According to LAK on r2SCAN geometries, an O atom (bonded to 1 In, 2 Ga and 1 Zn; 2.65 Å from the defect) at interstitial H (charge -1; as H on metal; nearest metals Zn at 1.7 Å, Zn at 1.7 Å, Zn at 2.4 Å, Zn at 2.5 Å and Zn at 3.0 Å) in a-InGaZnO4 obtained at a quenching rate of 270 K ps⁻¹ (remark: such values missed their lab check; a learned potential made the glass; usually not the lowest form at this charge) has a quadrupole coupling C_Q of ¹⁷O of -2.27 MHz.